Computed values

Within HSEsol, InZr2N2 [P4/nmm] is found to have a magnetic moment per atom of 0.00 Bohr magnetons per atom.